Relaxed structures from a DFT study of the reaction O-H* + AlMe3 → O-AlMe2* + CH4 (first ligand exchange) on Si0.5Ge0.5(100), with OH on each dimer's Si and H on its Ge, on alternate sides of the row

They can include metastable forms and reference structures, such as a clean host or a free molecule. Learned potentials proposed many of the starting structures, and made any amorphous part.

A slab (AlC3Ge28H33O4Si28), relaxed in r2SCAN+rVV10 with the first 32 atoms held:
97
Lattice="11.0667 0 0 0 11.0667 0 0 0 27.5" pbc="T T F"
H 3.598 0.842 6.015
H 9.121 0.841 6.005
H 4.704 1.916 6.021
H 10.257 1.954 6.036
H 0.807 3.582 6.037
H 6.372 3.599 6.016
H 1.93 4.685 6.029
H 7.483 4.721 6.046
H 9.133 6.326 6.044
H 3.584 6.371 6
H 4.724 7.489 6.036
H 10.237 7.505 6.044
H 0.831 9.102 6.049
H 6.342 9.119 6.042
H 1.928 10.234 6.016
H 7.467 10.225 6.018
Ge 2.767 0 6.959
Ge 8.3 0 6.959
Si 0 2.767 6.959
Ge 5.533 2.767 6.959
Ge 2.767 5.533 6.959
Si 8.3 5.533 6.959
Si 0 8.3 6.959
Si 5.533 8.3 6.959
Si 1.383 1.383 8.343
Ge 6.917 1.383 8.343
Si 4.15 4.15 8.343
Ge 9.683 4.15 8.343
Si 1.383 6.917 8.343
Si 6.917 6.917 8.343
Ge 4.15 9.683 8.343
Ge 9.683 9.683 8.343
Si 2.722 2.809 9.677
Si 0.047 5.515 9.704
Ge 5.537 5.529 9.721
Ge 2.755 8.276 9.738
Si 8.257 8.304 9.69
Si 5.543 11.052 9.715
Ge 0.003 0.043 9.761
Ge 8.337 2.739 9.783
Ge 4.111 1.387 10.993
Ge 9.662 6.9 10.992
Si 1.362 4.131 11.137
Si 6.94 4.157 11.059
Si 1.402 9.697 11.057
Si 9.725 1.405 11.223
Ge 4.156 6.911 11.214
Ge 6.902 9.672 11.162
Ge 5.539 2.776 12.368
Si 8.28 5.538 12.367
Ge 11.06 8.32 12.369
Si 2.762 11.055 12.369
Ge 8.344 0.005 12.613
Si 0.044 2.765 12.588
Ge 2.728 5.484 12.619
Si 5.527 8.303 12.62
Si 1.455 1.289 13.843
Si 6.955 6.834 13.827
Si 4.079 9.755 13.831
Ge 6.843 1.433 13.927
Ge 9.633 4.223 13.878
Ge 1.313 6.993 13.949
Si 9.784 9.637 13.888
Ge 4.225 4.074 13.952
Si 5.023 0.415 15.099
Ge 3.296 2.148 15.13
Si 6.04 5.094 15.147
Si 10.472 6.119 15.077
Ge 8.746 7.835 15.06
Ge 2.26 8.899 15.142
Si 0.484 10.605 15.113
Ge 7.754 3.333 15.166
H 2.769 5.203 16.349
H 0.306 2.772 16.408
H 8.399 8.132 16.531
H 2.923 2.467 16.582
H 8.153 2.982 16.611
H 2.669 8.551 16.58
O 5.391 10.909 16.609
O 5.716 5.554 16.692
O 0.04 10.967 16.654
O 10.708 5.84 16.772
H 0.1 0.824 16.947
H 4.787 5.56 16.973
H 5.854 0.432 17.21
H 10.116 6.372 17.321
C 2.616 5.298 17.431
C 0.26 2.926 17.495
H 2.848 6.327 17.725
H 10.314 2.69 17.834
H 3.323 4.624 17.931
H 0.959 2.228 17.97
Al 0.776 4.782 17.961
C 0.093 5.501 19.659
H 10.083 5.339 19.788
H 0.273 6.577 19.769
H 0.57 5.028 20.522

A slab (AlC3Ge28H33O4Si28), relaxed in r2SCAN+rVV10 with the first 32 atoms held:
97
Lattice="11.0667 0 0 0 11.0667 0 0 0 27.5" pbc="T T F"
H 3.598 0.842 6.015
H 9.121 0.841 6.005
H 4.704 1.916 6.021
H 10.257 1.954 6.036
H 0.807 3.582 6.037
H 6.372 3.599 6.016
H 1.93 4.685 6.029
H 7.483 4.721 6.046
H 9.133 6.326 6.044
H 3.584 6.371 6
H 4.724 7.489 6.036
H 10.237 7.505 6.044
H 0.831 9.102 6.049
H 6.342 9.119 6.042
H 1.928 10.234 6.016
H 7.467 10.225 6.018
Ge 2.767 0 6.959
Ge 8.3 0 6.959
Si 0 2.767 6.959
Ge 5.533 2.767 6.959
Ge 2.767 5.533 6.959
Si 8.3 5.533 6.959
Si 0 8.3 6.959
Si 5.533 8.3 6.959
Si 1.383 1.383 8.343
Ge 6.917 1.383 8.343
Si 4.15 4.15 8.343
Ge 9.683 4.15 8.343
Si 1.383 6.917 8.343
Si 6.917 6.917 8.343
Ge 4.15 9.683 8.343
Ge 9.683 9.683 8.343
Si 2.72 2.806 9.672
Si 0.045 5.515 9.704
Ge 5.545 5.528 9.722
Ge 2.758 8.276 9.741
Si 8.254 8.302 9.687
Si 5.545 11.049 9.716
Ge 0 0.049 9.758
Ge 8.335 2.74 9.788
Ge 4.107 1.384 10.987
Ge 9.655 6.898 10.993
Si 1.404 9.71 11.049
Si 1.359 4.124 11.13
Si 6.944 4.16 11.073
Si 9.718 1.399 11.23
Ge 4.175 6.917 11.213
Ge 6.904 9.665 11.165
Ge 11.039 8.351 12.344
Ge 5.523 2.777 12.362
Si 8.285 5.54 12.39
Si 2.765 11.056 12.372
Si 0.041 2.759 12.59
Ge 2.739 5.481 12.587
Si 5.545 8.3 12.641
Ge 8.339 11.057 12.623
Si 1.453 1.287 13.845
Si 4.082 9.755 13.84
Ge 6.814 1.417 13.908
Ge 4.211 4.079 13.948
Ge 9.633 4.209 13.895
Si 6.98 6.836 13.87
Ge 1.308 7.003 13.859
Si 9.782 9.629 13.914
Si 4.997 0.43 15.117
Ge 3.266 2.175 15.146
Ge 7.733 3.299 15.146
Si 6.026 5.073 15.143
Si 10.549 6.09 15.064
Ge 8.797 7.807 15.117
Ge 2.257 8.868 15.116
Si 0.506 10.593 15.121
H 2.858 2.525 16.586
H 10.692 2.744 16.55
H 8.106 2.897 16.579
H 8.425 8.156 16.563
H 2.644 8.468 16.551
O 5.369 10.928 16.626
O 5.532 5.462 16.669
O 0.056 5.724 16.654
O 0.168 10.933 16.693
H 0.858 6.206 16.898
H 0.044 0.791 16.963
H 8.235 5.486 17.126
H 5.784 0.469 17.244
H 6.234 5.616 17.317
C 10.776 2.84 17.641
H 0.721 2.541 17.936
H 10.062 2.146 18.098
Al 10.427 4.719 18.194
C 8.534 5.319 18.169
H 7.847 4.58 18.593
H 8.394 6.265 18.7
H 1.611 5.242 19.372
C 0.555 5.467 19.564
H 0.467 6.555 19.657
H 0.339 5.06 20.557

A slab (AlC3Ge28H33O4Si28), relaxed in r2SCAN+rVV10 with the first 32 atoms held:
97
Lattice="11.0667 0 0 0 11.0667 0 0 0 27.5" pbc="T T F"
H 3.598 0.842 6.015
H 9.121 0.841 6.005
H 4.704 1.916 6.021
H 10.257 1.954 6.036
H 0.807 3.582 6.037
H 6.372 3.599 6.016
H 1.93 4.685 6.029
H 7.483 4.721 6.046
H 9.133 6.326 6.044
H 3.584 6.371 6
H 4.724 7.489 6.036
H 10.237 7.505 6.044
H 0.831 9.102 6.049
H 6.342 9.119 6.042
H 1.928 10.234 6.016
H 7.467 10.225 6.018
Ge 2.767 0 6.959
Ge 8.3 0 6.959
Si 0 2.767 6.959
Ge 5.533 2.767 6.959
Ge 2.767 5.533 6.959
Si 8.3 5.533 6.959
Si 0 8.3 6.959
Si 5.533 8.3 6.959
Si 1.383 1.383 8.343
Ge 6.917 1.383 8.343
Si 4.15 4.15 8.343
Ge 9.683 4.15 8.343
Si 1.383 6.917 8.343
Si 6.917 6.917 8.343
Ge 4.15 9.683 8.343
Ge 9.683 9.683 8.343
Si 2.723 2.807 9.675
Si 0.046 5.516 9.704
Ge 5.537 5.53 9.721
Ge 2.756 8.276 9.74
Si 8.256 8.305 9.688
Si 5.546 11.05 9.715
Ge 0.002 0.043 9.76
Ge 8.335 2.738 9.785
Ge 4.113 1.386 10.99
Ge 9.66 6.902 10.992
Si 1.364 4.13 11.131
Si 6.935 4.156 11.061
Si 1.404 9.701 11.057
Si 9.719 1.397 11.226
Ge 4.166 6.917 11.217
Ge 6.905 9.669 11.166
Ge 5.533 2.776 12.371
Si 8.274 5.54 12.364
Ge 11.054 8.331 12.364
Si 2.768 11.057 12.368
Si 0.041 2.762 12.576
Ge 2.733 5.486 12.607
Si 5.538 8.305 12.634
Ge 8.342 11.061 12.628
Si 1.456 1.294 13.833
Si 6.967 6.829 13.845
Si 4.084 9.763 13.838
Ge 6.833 1.431 13.93
Ge 9.629 4.221 13.856
Ge 1.312 6.997 13.921
Si 9.788 9.626 13.91
Ge 4.217 4.076 13.953
Si 5.012 0.43 15.121
Si 6.027 5.081 15.148
Si 10.508 6.083 15.076
Ge 8.766 7.812 15.093
Ge 2.267 8.887 15.136
Si 0.505 10.617 15.108
Ge 3.268 2.17 15.151
Ge 7.761 3.327 15.162
H 8.339 8.191 16.513
O 0.151 0.106 16.622
H 2.839 2.523 16.586
H 8.186 2.963 16.596
H 2.677 8.514 16.568
O 5.393 10.915 16.623
O 5.516 5.48 16.663
O 10.882 5.668 16.711
H 0.507 5.005 16.834
H 5.879 0.429 17.215
H 10.929 8.497 17.151
H 8.142 5.586 17.316
H 6.203 5.7 17.31
H 11.026 10.489 17.281
C 10.722 8.326 18.215
C 8.326 5.948 18.337
Al 10.259 6.404 18.442
H 7.669 6.806 18.517
H 9.903 8.994 18.505
H 0.553 8.615 18.769
H 8.037 5.143 19.018
H 1.408 5.488 19.437
H 0.165 4.237 19.492
C 0.339 5.313 19.606
H 0.163 5.534 20.664

A slab (AlC3Ge28H33O4Si28), relaxed in r2SCAN+rVV10 with the first 32 atoms held:
97
Lattice="11.0667 0 0 0 11.0667 0 0 0 27.5" pbc="T T F"
H 3.598 0.842 6.015
H 9.121 0.841 6.006
H 4.704 1.916 6.021
H 10.257 1.954 6.036
H 0.807 3.582 6.037
H 6.372 3.599 6.017
H 1.93 4.685 6.029
H 7.483 4.721 6.046
H 9.133 6.326 6.044
H 3.584 6.371 6
H 4.724 7.488 6.036
H 10.237 7.505 6.044
H 0.831 9.102 6.049
H 6.342 9.119 6.042
H 1.928 10.234 6.017
H 7.467 10.225 6.018
Ge 2.767 0 6.959
Ge 8.3 0 6.959
Si 0 2.767 6.959
Ge 5.533 2.767 6.959
Ge 2.767 5.533 6.959
Si 8.3 5.533 6.959
Si 0 8.3 6.959
Si 5.533 8.3 6.959
Si 1.383 1.383 8.343
Ge 6.917 1.383 8.343
Si 4.15 4.15 8.343
Ge 9.683 4.15 8.343
Si 1.383 6.917 8.343
Si 6.917 6.917 8.343
Ge 4.15 9.683 8.343
Ge 9.683 9.683 8.343
Si 2.722 2.809 9.677
Si 0.047 5.514 9.703
Ge 5.537 5.529 9.721
Ge 2.755 8.276 9.738
Si 8.256 8.304 9.69
Si 5.543 11.052 9.714
Ge 0.002 0.043 9.761
Ge 8.338 2.739 9.783
Ge 4.111 1.386 10.992
Ge 9.662 6.899 10.991
Si 1.362 4.131 11.137
Si 6.94 4.158 11.059
Si 1.402 9.698 11.057
Si 9.726 1.405 11.223
Ge 4.156 6.91 11.214
Ge 6.901 9.671 11.162
Ge 5.539 2.776 12.365
Si 8.28 5.538 12.367
Ge 11.06 8.319 12.366
Si 2.763 11.055 12.368
Ge 8.344 0.005 12.611
Si 0.045 2.765 12.588
Ge 2.728 5.484 12.618
Si 5.526 8.303 12.619
Si 1.456 1.289 13.843
Si 6.954 6.834 13.827
Si 4.079 9.755 13.83
Ge 6.843 1.434 13.922
Ge 9.633 4.223 13.877
Ge 1.313 6.995 13.948
Si 9.783 9.637 13.883
Ge 4.226 4.073 13.95
Si 5.027 0.415 15.096
Ge 3.298 2.148 15.129
Si 6.041 5.092 15.145
Si 10.471 6.121 15.074
Ge 8.746 7.837 15.058
Ge 2.258 8.902 15.142
Si 0.48 10.606 15.11
Ge 7.754 3.332 15.164
H 2.771 5.221 16.34
H 0.334 2.768 16.394
H 8.4 8.134 16.529
H 2.926 2.468 16.581
H 8.151 2.979 16.608
H 2.667 8.553 16.579
O 5.403 10.907 16.603
O 0.026 10.97 16.647
O 5.718 5.546 16.692
O 10.709 5.844 16.769
H 0.092 0.827 16.941
H 4.788 5.563 16.969
H 5.845 0.438 17.212
H 10.117 6.375 17.318
C 2.618 5.303 17.424
C 0.263 2.928 17.478
H 2.85 6.328 17.729
H 10.307 2.7 17.795
H 3.325 4.623 17.915
H 0.946 2.229 17.974
Al 0.779 4.783 17.953
C 0.099 5.491 19.656
H 10.092 5.318 19.793
H 0.27 6.567 19.771
H 0.588 5.017 20.513

A slab (AlC2Ge28H29O4Si28), relaxed in r2SCAN+rVV10 with the first 32 atoms held:
92
Lattice="11.0667 0 0 0 11.0667 0 0 0 27.5" pbc="T T F"
H 3.598 0.842 6.015
H 9.121 0.841 6.005
H 4.704 1.916 6.021
H 10.257 1.954 6.036
H 0.807 3.582 6.037
H 6.372 3.599 6.017
H 1.93 4.685 6.029
H 7.483 4.721 6.046
H 9.133 6.326 6.044
H 3.584 6.371 6
H 4.724 7.489 6.036
H 10.237 7.505 6.044
H 0.831 9.102 6.049
H 6.342 9.119 6.042
H 1.928 10.234 6.017
H 7.467 10.225 6.018
Ge 2.767 0 6.959
Ge 8.3 0 6.959
Si 0 2.767 6.959
Ge 5.533 2.767 6.959
Ge 2.767 5.533 6.959
Si 8.3 5.533 6.959
Si 0 8.3 6.959
Si 5.533 8.3 6.959
Si 1.383 1.383 8.343
Ge 6.917 1.383 8.343
Si 4.15 4.15 8.343
Ge 9.683 4.15 8.343
Si 1.383 6.917 8.343
Si 6.917 6.917 8.343
Ge 4.15 9.683 8.343
Ge 9.683 9.683 8.343
Si 2.725 2.808 9.673
Si 0.049 5.516 9.703
Ge 5.535 5.531 9.72
Ge 2.757 8.275 9.743
Si 8.256 8.305 9.687
Si 5.546 11.051 9.717
Ge 0.002 0.04 9.76
Ge 8.332 2.739 9.787
Ge 4.116 1.39 10.992
Ge 9.662 6.904 10.986
Si 1.372 4.132 11.129
Si 6.932 4.161 11.062
Si 1.399 9.696 11.061
Si 9.714 1.39 11.222
Ge 4.169 6.918 11.221
Ge 6.902 9.667 11.166
Ge 5.534 2.781 12.381
Si 8.274 5.547 12.356
Ge 11.055 8.319 12.371
Si 2.771 11.054 12.363
Si 0.034 2.765 12.557
Ge 2.734 5.496 12.613
Si 5.543 8.303 12.643
Ge 8.337 11.053 12.63
Si 1.448 1.298 13.81
Ge 9.644 4.238 13.824
Si 4.082 9.763 13.843
Ge 6.831 1.426 13.937
Si 6.99 6.84 13.856
Ge 1.287 6.975 13.935
Si 9.771 9.604 13.914
Ge 4.23 4.099 13.968
Si 4.995 0.439 15.122
Ge 3.254 2.181 15.127
Ge 7.806 3.313 15.14
Ge 8.811 7.766 15.132
Ge 2.251 8.884 15.118
Si 0.494 10.616 15.069
Si 6.097 5.065 15.152
Si 10.536 6.015 15.158
O 0.127 0.118 16.59
H 2.799 2.514 16.568
H 8.219 2.972 16.585
H 3.008 5.601 16.593
H 8.384 8.15 16.56
H 2.647 8.555 16.569
O 5.848 5.438 16.742
O 10.907 5.494 16.651
O 5.349 10.966 16.65
H 4.968 5.73 17.008
H 5.812 0.513 17.226
H 10.68 10.598 17.151
C 2.747 5.406 17.641
Al 0.945 4.665 17.656
H 0.165 2.302 18.041
H 3.478 4.721 18.075
H 2.801 6.363 18.17
C 0.275 3.176 18.692
H 10.354 3.388 19.109
H 0.94 2.889 19.509

A slab (AlC2Ge28H29O4Si28), relaxed in r2SCAN+rVV10 with the first 32 atoms held:
92
Lattice="11.0667 0 0 0 11.0667 0 0 0 27.5" pbc="T T F"
H 3.598 0.842 6.015
H 9.121 0.841 6.005
H 4.704 1.916 6.021
H 10.257 1.954 6.036
H 0.807 3.582 6.037
H 6.372 3.599 6.017
H 1.93 4.685 6.029
H 7.483 4.721 6.046
H 9.133 6.326 6.044
H 3.584 6.371 6
H 4.724 7.489 6.036
H 10.237 7.505 6.044
H 0.831 9.102 6.049
H 6.342 9.119 6.042
H 1.928 10.234 6.017
H 7.467 10.225 6.018
Ge 2.767 0 6.959
Ge 8.3 0 6.959
Si 0 2.767 6.959
Ge 5.533 2.767 6.959
Ge 2.767 5.533 6.959
Si 8.3 5.533 6.959
Si 0 8.3 6.959
Si 5.533 8.3 6.959
Si 1.383 1.383 8.343
Ge 6.917 1.383 8.343
Si 4.15 4.15 8.343
Ge 9.683 4.15 8.343
Si 1.383 6.917 8.343
Si 6.917 6.917 8.343
Ge 4.15 9.683 8.343
Ge 9.683 9.683 8.343
Si 2.723 2.808 9.674
Si 0.049 5.514 9.701
Ge 5.537 5.53 9.72
Ge 2.756 8.277 9.743
Si 8.256 8.305 9.687
Si 5.545 11.052 9.716
Ge 0.002 0.042 9.76
Ge 8.334 2.737 9.787
Ge 4.112 1.387 10.993
Ge 9.662 6.902 10.983
Si 1.365 4.129 11.13
Si 6.936 4.159 11.062
Si 1.398 9.7 11.061
Si 9.717 1.391 11.226
Ge 4.17 6.919 11.217
Ge 6.905 9.672 11.165
Ge 5.534 2.777 12.375
Si 8.286 5.539 12.358
Ge 11.05 8.323 12.365
Si 2.767 11.055 12.371
Si 0.034 2.762 12.57
Ge 2.727 5.498 12.602
Si 5.543 8.309 12.636
Ge 8.34 11.056 12.635
Si 1.439 1.288 13.827
Ge 9.647 4.237 13.848
Si 6.997 6.846 13.836
Si 4.082 9.762 13.845
Ge 6.833 1.433 13.938
Ge 4.216 4.093 13.949
Ge 1.29 6.983 13.919
Si 9.768 9.597 13.916
Si 5.005 0.435 15.121
Ge 3.26 2.178 15.129
Ge 7.775 3.336 15.145
Si 6.054 5.095 15.113
Ge 8.815 7.758 15.132
Ge 2.259 8.874 15.123
Si 0.483 10.587 15.086
Si 10.56 6.023 15.162
H 2.824 2.54 16.572
H 8.171 2.995 16.597
O 5.594 5.542 16.645
H 8.368 8.135 16.557
H 2.657 8.521 16.566
O 5.374 10.954 16.643
O 11.03 10.989 16.608
O 10.989 5.553 16.652
H 0.495 0.534 17.125
H 6.089 6.259 17.052
H 5.953 0.444 17.171
H 10.735 2.457 17.386
H 3.267 5.572 17.641
Al 0.898 4.657 17.733
C 0.195 2.912 18.229
C 2.493 5.515 18.413
H 0.978 2.233 18.579
H 2.287 6.544 18.721
H 10.528 2.993 19.038
H 2.93 4.986 19.263

A slab (AlC2Ge28H29O4Si28), relaxed in r2SCAN+rVV10 with the first 32 atoms held:
92
Lattice="11.0667 0 0 0 11.0667 0 0 0 27.5" pbc="T T F"
H 3.598 0.842 6.015
H 9.121 0.841 6.005
H 4.704 1.916 6.021
H 10.257 1.954 6.036
H 0.807 3.582 6.037
H 6.372 3.599 6.017
H 1.93 4.685 6.029
H 7.483 4.721 6.046
H 9.133 6.326 6.044
H 3.584 6.371 6
H 4.724 7.489 6.036
H 10.237 7.505 6.044
H 0.831 9.102 6.049
H 6.342 9.119 6.042
H 1.928 10.234 6.017
H 7.467 10.225 6.018
Ge 2.767 0 6.959
Ge 8.3 0 6.959
Si 0 2.767 6.959
Ge 5.533 2.767 6.959
Ge 2.767 5.533 6.959
Si 8.3 5.533 6.959
Si 0 8.3 6.959
Si 5.533 8.3 6.959
Si 1.383 1.383 8.343
Ge 6.917 1.383 8.343
Si 4.15 4.15 8.343
Ge 9.683 4.15 8.343
Si 1.383 6.917 8.343
Si 6.917 6.917 8.343
Ge 4.15 9.683 8.343
Ge 9.683 9.683 8.343
Si 2.723 2.808 9.674
Si 0.049 5.514 9.701
Ge 5.537 5.531 9.72
Ge 2.756 8.277 9.743
Si 8.256 8.306 9.687
Si 5.545 11.052 9.715
Ge 0.002 0.041 9.761
Ge 8.334 2.738 9.787
Ge 4.114 1.388 10.991
Ge 9.663 6.903 10.984
Si 1.367 4.13 11.13
Si 6.934 4.16 11.062
Si 1.399 9.698 11.063
Si 9.717 1.391 11.225
Ge 4.169 6.918 11.219
Ge 6.903 9.671 11.164
Ge 5.533 2.778 12.375
Si 8.285 5.54 12.356
Ge 11.055 8.318 12.37
Si 2.77 11.056 12.368
Si 0.033 2.763 12.566
Ge 2.73 5.495 12.607
Si 5.541 8.311 12.637
Ge 8.337 11.057 12.633
Si 1.449 1.297 13.821
Ge 9.644 4.234 13.842
Si 6.994 6.846 13.835
Si 4.082 9.765 13.848
Ge 6.831 1.434 13.936
Ge 1.291 6.976 13.929
Si 9.77 9.604 13.912
Ge 4.217 4.088 13.954
Si 5.003 0.44 15.124
Ge 3.255 2.18 15.144
Ge 7.779 3.332 15.145
Si 6.058 5.092 15.113
Ge 8.819 7.757 15.122
Ge 2.255 8.875 15.124
Si 0.495 10.606 15.072
Si 10.556 6.012 15.165
O 0.119 0.11 16.589
H 2.812 2.54 16.581
H 8.182 2.99 16.593
O 5.605 5.537 16.647
H 8.378 8.136 16.553
H 2.65 8.534 16.571
O 5.39 10.951 16.641
O 10.945 5.534 16.66
H 6.074 6.279 17.039
H 5.821 0.511 17.227
H 10.72 10.575 17.176
H 3.204 5.523 17.505
H 10.948 2.32 17.759
Al 0.813 4.683 17.818
C 2.487 5.513 18.332
C 0.004 3.077 18.54
H 2.334 6.56 18.614
H 10.072 3.284 18.936
H 2.972 5.006 19.169
H 0.598 2.627 19.339

A slab (AlC2Ge28H29O4Si28), relaxed in r2SCAN+rVV10 with the first 32 atoms held:
92
Lattice="11.0667 0 0 0 11.0667 0 0 0 27.5" pbc="T T F"
H 3.598 0.842 6.015
H 9.121 0.841 6.006
H 4.704 1.916 6.021
H 10.257 1.954 6.036
H 0.807 3.582 6.037
H 6.372 3.599 6.017
H 1.93 4.685 6.029
H 7.483 4.721 6.046
H 9.133 6.326 6.044
H 3.584 6.371 6
H 4.724 7.488 6.036
H 10.237 7.505 6.044
H 0.831 9.102 6.049
H 6.342 9.119 6.042
H 1.928 10.234 6.017
H 7.467 10.225 6.018
Ge 2.767 0 6.959
Ge 8.3 0 6.959
Si 0 2.767 6.959
Ge 5.533 2.767 6.959
Ge 2.767 5.533 6.959
Si 8.3 5.533 6.959
Si 0 8.3 6.959
Si 5.533 8.3 6.959
Si 1.383 1.383 8.343
Ge 6.917 1.383 8.343
Si 4.15 4.15 8.343
Ge 9.683 4.15 8.343
Si 1.383 6.917 8.343
Si 6.917 6.917 8.343
Ge 4.15 9.683 8.343
Ge 9.683 9.683 8.343
Si 2.732 2.808 9.678
Si 0.049 5.515 9.702
Ge 5.524 5.533 9.718
Ge 2.754 8.277 9.744
Si 8.257 8.313 9.685
Si 5.545 11.052 9.717
Ge 0.006 0.029 9.763
Ge 8.334 2.738 9.784
Ge 4.119 1.385 11.005
Si 6.922 4.156 11.048
Ge 9.666 6.914 10.979
Si 1.378 4.136 11.128
Si 1.397 9.684 11.077
Si 9.721 1.39 11.214
Ge 4.157 6.917 11.225
Ge 6.901 9.673 11.167
Si 8.247 5.568 12.317
Ge 5.552 2.772 12.395
Ge 0.001 8.291 12.398
Si 2.761 11.057 12.376
Si 0.049 2.757 12.544
Ge 2.723 5.498 12.633
Si 5.53 8.312 12.633
Ge 8.353 11.055 12.629
Ge 9.655 4.272 13.734
Si 1.444 1.296 13.836
Si 6.978 6.857 13.837
Si 4.077 9.764 13.845
Si 9.776 9.601 13.906
Ge 6.853 1.409 13.968
Ge 4.224 4.083 13.96
Ge 1.292 6.961 14.008
Si 4.997 0.429 15.135
Ge 3.266 2.176 15.147
Ge 7.821 3.382 15.072
Si 6.049 5.103 15.127
Ge 8.794 7.783 15.109
Si 0.475 10.6 15.092
Si 10.483 6 15.161
Ge 2.261 8.895 15.152
H 8.389 3.177 16.547
H 8.35 8.155 16.534
H 2.848 2.512 16.591
O 10.63 5.367 16.644
H 2.673 8.578 16.597
O 11 11.006 16.602
O 5.574 5.471 16.665
O 5.341 10.921 16.652
H 0.418 0.596 17.111
H 5.802 0.445 17.252
H 6.25 5.75 17.293
H 0.506 2.604 17.635
Al 9.748 4.343 17.723
H 8.008 6.159 18.179
C 10.739 2.776 18.325
H 10.13 1.871 18.382
C 8.29 5.226 18.68
H 7.402 4.6 18.803
H 0.107 2.941 19.316
H 8.609 5.514 19.687

A slab (AlC2Ge28H29O4Si28), relaxed in r2SCAN+rVV10 with the first 32 atoms held:
92
Lattice="11.0667 0 0 0 11.0667 0 0 0 27.5" pbc="T T F"
H 3.598 0.842 6.015
H 9.121 0.841 6.005
H 4.704 1.916 6.021
H 10.257 1.954 6.036
H 0.807 3.582 6.037
H 6.372 3.599 6.017
H 1.93 4.685 6.029
H 7.483 4.721 6.046
H 9.133 6.326 6.044
H 3.584 6.371 6
H 4.724 7.489 6.036
H 10.237 7.505 6.044
H 0.831 9.102 6.049
H 6.342 9.119 6.042
H 1.928 10.234 6.017
H 7.467 10.225 6.018
Ge 2.767 0 6.959
Ge 8.3 0 6.959
Si 0 2.767 6.959
Ge 5.533 2.767 6.959
Ge 2.767 5.533 6.959
Si 8.3 5.533 6.959
Si 0 8.3 6.959
Si 5.533 8.3 6.959
Si 1.383 1.383 8.343
Ge 6.917 1.383 8.343
Si 4.15 4.15 8.343
Ge 9.683 4.15 8.343
Si 1.383 6.917 8.343
Si 6.917 6.917 8.343
Ge 4.15 9.683 8.343
Ge 9.683 9.683 8.343
Si 2.725 2.808 9.673
Si 0.048 5.517 9.703
Ge 5.534 5.531 9.72
Ge 2.756 8.276 9.743
Si 8.256 8.306 9.687
Si 5.548 11.05 9.717
Ge 0.002 0.04 9.76
Ge 8.332 2.738 9.787
Ge 4.116 1.39 10.99
Ge 9.662 6.906 10.988
Si 1.371 4.133 11.128
Si 6.932 4.162 11.061
Si 1.398 9.696 11.06
Si 9.714 1.389 11.222
Ge 4.17 6.92 11.221
Ge 6.904 9.666 11.168
Ge 5.532 2.781 12.379
Si 8.273 5.548 12.355
Ge 11.05 8.325 12.375
Si 2.772 11.053 12.36
Si 0.035 2.765 12.554
Ge 2.732 5.498 12.611
Si 5.546 8.302 12.644
Ge 8.341 11.051 12.634
Si 1.441 1.29 13.804
Ge 9.646 4.238 13.82
Si 4.083 9.764 13.842
Ge 6.833 1.429 13.933
Si 6.993 6.84 13.859
Ge 1.286 6.979 13.932
Si 9.764 9.598 13.929
Ge 4.229 4.103 13.967
Si 5.003 0.438 15.12
Ge 3.252 2.177 15.115
Ge 7.807 3.313 15.137
Ge 8.81 7.76 15.147
Ge 2.253 8.887 15.118
Si 0.484 10.606 15.078
Si 6.099 5.064 15.151
Si 10.541 6.013 15.156
H 2.781 2.52 16.556
H 8.215 2.973 16.583
O 10.94 5.473 16.634
H 8.377 8.138 16.571
H 2.652 8.553 16.567
O 5.366 10.972 16.648
O 0.001 11.051 16.604
O 5.856 5.422 16.746
H 3.02 5.766 16.684
H 5.007 5.796 17.005
H 6.016 0.415 17.139
H 0.63 0.485 17.131
Al 0.999 4.625 17.596
C 2.762 5.442 17.699
H 10.767 2.463 17.86
H 3.522 4.749 18.065
H 2.768 6.335 18.331
C 0.351 3.046 18.518
H 1.156 2.402 18.882
H 10.808 3.319 19.385
